compound	symmetry	system	method	remark	result
monoclinic AgYSrS<sub>3</sub>	C2/m	holes	HSE06 + SOC	-	thermoelectric power at 900 K and a carrier density of 1e+18 cm⁻³ 612 μV K⁻¹; thermoelectric power at 900 K and a carrier density of 1e+19 cm⁻³ 413 μV K⁻¹; thermoelectric power at 900 K and a carrier density of 1e+20 cm⁻³ 216 μV K⁻¹; thermoelectric power at 900 K and a carrier density of 1e+21 cm⁻³ 44 μV K⁻¹
AgPtAsS2	Cmc21	electrons	r²SCAN + SOC	The undoped crystal's own electrons and holes change the coefficient by 10 μV/K or more up to 10¹⁸ per cm³ at 300 K, up to 10¹⁹ at 600 K and up to 10²⁰ at 900 K, and the second set's often at heavier doping and lower temperature too. Those values hang on the gap, and on giving electrons and holes the same relaxation time. r2SCAN usually makes a gap too narrow. HSE06 gives these bands a gap of 0.69 eV	thermoelectric power at 900 K and a carrier density of 1e+18 cm⁻³ -103 μV K⁻¹; thermoelectric power at 900 K and a carrier density of 1e+19 cm⁻³ -138 μV K⁻¹; thermoelectric power at 900 K and a carrier density of 1e+20 cm⁻³ -245 μV K⁻¹; thermoelectric power at 900 K and a carrier density of 1e+21 cm⁻³ -132 μV K⁻¹
trigonal InCoTeO<sub>6</sub>	P312	electrons	r²SCAN+U + SOC	-	thermoelectric power at 900 K and a carrier density of 1e+18 cm⁻³ -502 μV K⁻¹; thermoelectric power at 900 K and a carrier density of 1e+19 cm⁻³ -307 μV K⁻¹; thermoelectric power at 900 K and a carrier density of 1e+20 cm⁻³ -138 μV K⁻¹; thermoelectric power at 900 K and a carrier density of 1e+21 cm⁻³ -81 μV K⁻¹
double perovskite HoBa<sub>2</sub>SbO<sub>6</sub>	-	holes	HSE06 hybrid DFT	-	thermoelectric power at 900 K and a carrier density of 1e+18 cm⁻³ 845 μV K⁻¹; thermoelectric power at 900 K and a carrier density of 1e+19 cm⁻³ 647 μV K⁻¹; thermoelectric power at 900 K and a carrier density of 1e+20 cm⁻³ 449 μV K⁻¹; thermoelectric power at 900 K and a carrier density of 1e+21 cm⁻³ 250 μV K⁻¹
monoclinic In<sub>3</sub>BiS<sub>6</sub>	P2<sub>1</sub>/m	electrons	HSE06 + SOC	-	thermoelectric power at 900 K and a carrier density of 1e+18 cm⁻³ -647 μV K⁻¹; thermoelectric power at 900 K and a carrier density of 1e+19 cm⁻³ -448 μV K⁻¹; thermoelectric power at 900 K and a carrier density of 1e+20 cm⁻³ -250 μV K⁻¹; thermoelectric power at 900 K and a carrier density of 1e+21 cm⁻³ -69 μV K⁻¹
monoclinic In<sub>2</sub>Cu<sub>2</sub>TeS<sub>3</sub>	C2	electrons	r²SCAN + SOC	The undoped crystal's own electrons and holes change the coefficient by 10 μV/K or more up to 10¹⁸ per cm³ at 600 K and up to 10¹⁹ at 900 K, and the second set's often at heavier doping and lower temperature too. Those values hang on the gap, and on giving electrons and holes the same relaxation time. r2SCAN usually makes a gap too narrow. HSE06 gives these bands a gap of 1.01 eV	thermoelectric power at 900 K and a carrier density of 1e+18 cm⁻³ -141 μV K⁻¹; thermoelectric power at 900 K and a carrier density of 1e+19 cm⁻³ -152 μV K⁻¹; thermoelectric power at 900 K and a carrier density of 1e+20 cm⁻³ -76 μV K⁻¹
Ba3CaSn2O6	P-3m1	electrons	HSE06 + SOC	-	thermoelectric power at 900 K and a carrier density of 1e+18 cm⁻³ -705 μV K⁻¹; thermoelectric power at 900 K and a carrier density of 1e+19 cm⁻³ -507 μV K⁻¹; thermoelectric power at 900 K and a carrier density of 1e+20 cm⁻³ -315 μV K⁻¹; thermoelectric power at 900 K and a carrier density of 1e+21 cm⁻³ -153 μV K⁻¹
tetragonal Ba<sub>5</sub>Sb<sub>2</sub>O<sub>2</sub>	P4/mmm	holes	r²SCAN + SOC	The undoped crystal's own electrons and holes change the coefficient by 10 μV/K or more up to 10¹⁸ per cm³ at 600 K and up to 10¹⁹ at 900 K, and the second set's often at heavier doping and lower temperature too. Those values hang on the gap, and on giving electrons and holes the same relaxation time. r2SCAN usually makes a gap too narrow. HSE06 gives these bands a gap of 0.68 eV	thermoelectric power at 900 K and a carrier density of 1e+18 cm⁻³ 88 μV K⁻¹; thermoelectric power at 900 K and a carrier density of 1e+19 cm⁻³ 314 μV K⁻¹; thermoelectric power at 900 K and a carrier density of 1e+20 cm⁻³ 178 μV K⁻¹; thermoelectric power at 900 K and a carrier density of 1e+21 cm⁻³ 71 μV K⁻¹